Computed values

1. Si-terminated CoSi<sub>2</sub>(111)/Ru(0001) coincidence interface with Cl on the Co site, areal solute density 1/0.86 nm⁻², commensurate 7:13 surface cells, θ = 5.2°, ε(Ru) = 2%, 2%: RPBE (remark: not checked against measurements; an idealized interface, with no sites tried inside the Ru) segregation energy from a substitutional site in bulk CoSi2 (negative if bound) (most stable site) -0.86 eV